Simulation summary

## transition state of the gas-phase reaction Mo(CO)5 + Si(OH)3(Si(OH)3) → Mo(Si(OH)3)2(CO)5, singlet path; second reactant: a molecular model of an oxygen vacancy, which is an Si-Si bond; surface modeled: silica
ωB97X-V results
breaking Si–Si bond length: 2.45 Å
Mayer BO (Si-Si, breaking): 0.69
Mo···Si distance, shorter forming bond: 3.17 Å
Mayer bond order of the shorter forming Mo-Si bond: 0.18
Mo-Si distance of the longer forming bond: 3.20 Å
Mo-Si Mayer bond order of the longer forming bond: 0.16